V_As near the In0.5Ga0.5As/InP(001) interface, with the In0.5Ga0.5As pseudomorphic, 6.6 Å into the In0.5Ga0.5As from interface 1, at a site bonded to 2 Ga + 2 In by HSE06 (remark: one site in one model; one charge is only metastable; this method missed its lab check) -> thermodynamic charge transition level ε(+3/+1) referenced to the In0.5Ga0.5As valence band maximum -0.26 eV, E_c − E(+3/+1), In0.5Ga0.5As 0.77 eV, thermodynamic charge transition level ε(+3/+1) referenced to the InP valence band maximum 0.21 eV, E_c − E(+3/+1), InP 1.11 eV, thermodynamic charge transition level ε(+2/+1) referenced to the In0.5Ga0.5As valence band maximum -0.55 eV, E_c − E(+2/+1), In0.5Ga0.5As 1.06 eV
arsenic vacancy (V_As) in the vicinity of the Al2O3/In0.5Ga0.5As(110) interface, 5.0 Å into the In0.5Ga0.5As from interface 1, the upper (110) face of In0.5Ga0.5As against Al2O3, at a site bonded to 2 Ga + 2 In by TASK (remark: one site in one model; one charge is only metastable; includes a wider rearrangement of the stack; not converged with the cell's size; the same calculation in HSE06 missed its lab check) -> thermodynamic charge transition level ε(-1/-2) referenced to the In0.5Ga0.5As valence band maximum 1.09 eV, thermodynamic charge transition level ε(-1/-3) referenced to the In0.5Ga0.5As valence band maximum 0.99 eV, thermodynamic charge transition level ε(-2/-3) referenced to the In0.5Ga0.5As valence band maximum 0.89 eV